Computed values

alpha-quartz SiO2 (space group P3221), C on O's site next to interstitial Na, charge 0, spin 1/2, about C1 symmetry, nucleus: Si with 3 O at 1.61 to 1.62 Å and 1 C at 1.82 Å, 1.82 Å from the atom with the most spin
functional: HSE06
remark: the isotropic part lacks core polarization
²⁹Si principal hyperfine coupling constant (smallest in magnitude): 42.6 MHz
²⁹Si A-tensor principal component of second-largest magnitude: 45.7 MHz
largest-magnitude principal value of the ²⁹Si hyperfine tensor: 47.0 MHz

monoclinic ZrO2 (space group P21/c, #14), pair made of Ga incorporated on the Zr sublattice and Si incorporated on the Zr sublattice, charge 0, spin 1/2, about C1 symmetry, nucleus: Si with 4 O at 1.64 to 1.66 Å, part of the defect, 2.88 Å from the atom with the most spin
functional: HSE06
remark: a lower, rearranged state exists; the isotropic part lacks core polarization
²⁹Si principal hyperfine coupling constant (smallest in magnitude): 17.3 MHz
²⁹Si A-tensor principal component of second-largest magnitude: 18.7 MHz
largest-magnitude principal value of the ²⁹Si hyperfine tensor: 19.6 MHz

3C-SiC (space group F-43m), Be on Si's site, 3C polytype, charge -1, spin 1/2, about C3v symmetry, nucleus: Si with 4 C at 1.88 to 1.89 Å, 4.64 Å from the atom with the most spin, mean of 3 alike
functional: HSE06
remark: the isotropic part lacks core polarization
²⁹Si principal hyperfine coupling constant (smallest in magnitude): -1.02 MHz
²⁹Si A-tensor principal component of second-largest magnitude: -1.23 MHz
largest-magnitude principal value of the ²⁹Si hyperfine tensor: -4.26 MHz

HfZrO4 (space group Pc), Al on Zr's site next to Si on Hf's site, polar orthorhombic phase, Hf and Zr in alternate (001) planes, charge 0, spin 1/2, about C1 symmetry, nucleus: Si with 6 O at 1.74 to 1.86 Å, part of the defect, 1.79 Å from the atom with the most spin
functional: HSE06
remark: a lower, rearranged state exists; the isotropic part lacks core polarization
²⁹Si principal hyperfine coupling constant (smallest in magnitude): 30.2 MHz
²⁹Si A-tensor principal component of second-largest magnitude: 31.6 MHz
largest-magnitude principal value of the ²⁹Si hyperfine tensor: 32.2 MHz

sinoite (Si2N2O), pair made of C incorporated on the N sublattice and C incorporated on the N sublattice, charge -1, spin 1/2, about C1 symmetry, nucleus: Si with 1 O at 1.63 Å, 2 N at 1.73 to 1.74 Å and 1 C at 1.78 Å, 1.78 Å from the atom with the most spin
functional: HSE06
remark: the isotropic part lacks core polarization
²⁹Si principal hyperfine coupling constant (smallest in magnitude): 27.2 MHz
²⁹Si A-tensor principal component of second-largest magnitude: 31.3 MHz
largest-magnitude principal value of the ²⁹Si hyperfine tensor: 32.0 MHz

monoclinic HfO2 (space group P21/c, #14), pair made of Si incorporated on the Hf sublattice and Si incorporated on the Hf sublattice, charge -1, spin 1/2, about C1 symmetry, nucleus: Si with 3 O at 1.67 to 1.70 Å, part of the defect and with the most spin
functional: HSE06
remark: this charge is never the stable one; the isotropic part lacks core polarization
²⁹Si principal hyperfine coupling constant (smallest in magnitude): -1594 MHz
²⁹Si A-tensor principal component of second-largest magnitude: -1595 MHz
largest-magnitude principal value of the ²⁹Si hyperfine tensor: -1772 MHz

Si, pair made of Au at a substitutional site and Bi at a substitutional site, charge -1, spin 1/2, about C1 symmetry, nucleus: Si with 4 Si at 2.36 to 2.37 Å, 5.93 Å from the atom with the most spin
functional: HSE06
remark: the isotropic part lacks core polarization
²⁹Si principal hyperfine coupling constant (smallest in magnitude): -14.3 MHz
²⁹Si A-tensor principal component of second-largest magnitude: -15.6 MHz
largest-magnitude principal value of the ²⁹Si hyperfine tensor: -26.1 MHz

α-Al2O3 (space group R-3c, #167), pair made of C incorporated on the Al sublattice and Si incorporated on the Al sublattice, charge +1, spin 1/2, about C3 symmetry, nucleus: Si with 6 O at 1.77 to 1.87 Å, part of the defect, 3.58 Å from the atom with the most spin
functional: HSE06
remark: the isotropic part lacks core polarization
²⁹Si principal hyperfine coupling constant (smallest in magnitude): -0.46 MHz
²⁹Si A-tensor principal component of second-largest magnitude: -0.46 MHz
largest-magnitude principal value of the ²⁹Si hyperfine tensor: -1.22 MHz

β-Si3N4, pair made of P incorporated on the Si sublattice and Ti incorporated on the Si sublattice, charge 0, spin 1/2, about C1 symmetry, nucleus: Si with 4 N at 1.73 to 1.74 Å, 4.59 Å from the atom with the most spin
functional: HSE06
remark: the isotropic part lacks core polarization
²⁹Si principal hyperfine coupling constant (smallest in magnitude): -7.96 MHz
²⁹Si A-tensor principal component of second-largest magnitude: -8.10 MHz
largest-magnitude principal value of the ²⁹Si hyperfine tensor: -10.0 MHz

zinc-blende SiGe (space group F-43m), Ta on Si's site, an ordered alloy, charge -1, spin 1, about Td symmetry, nucleus: Si with 4 Ge at 2.40 Å, 6.8 Å from the atom with the most spin, mean of 12 alike
functional: HSE06
remark: the isotropic part lacks core polarization
²⁹Si principal hyperfine coupling constant (smallest in magnitude): -0.81 MHz
²⁹Si A-tensor principal component of second-largest magnitude: -0.82 MHz
largest-magnitude principal value of the ²⁹Si hyperfine tensor: -0.95 MHz

GaAs, pair made of N incorporated on the As sublattice and Si incorporated on the Ga sublattice, charge 0, spin 1/2, about Cs symmetry, nucleus: Si with 1 N at 1.83 Å and 3 As at 2.45 to 2.46 Å, part of the defect and with the most spin
functional: HSE06
remark: this charge is never the stable one; probably depends on the cell's size; the isotropic part lacks core polarization
²⁹Si principal hyperfine coupling constant (smallest in magnitude): -332 MHz
²⁹Si A-tensor principal component of second-largest magnitude: -333 MHz
largest-magnitude principal value of the ²⁹Si hyperfine tensor: -338 MHz

c-BN, pair made of C incorporated on the N sublattice and Si incorporated on the B sublattice, charge +1, spin 1/2, about C3v symmetry, nucleus: Si with 3 N at 1.69 Å and 1 C at 1.74 Å, part of the defect, 1.74 Å from the atom with the most spin
functional: HSE06
remark: probably depends on the cell's size; the isotropic part lacks core polarization
²⁹Si principal hyperfine coupling constant (smallest in magnitude): -52.2 MHz
²⁹Si A-tensor principal component of second-largest magnitude: -52.2 MHz
largest-magnitude principal value of the ²⁹Si hyperfine tensor: -107 MHz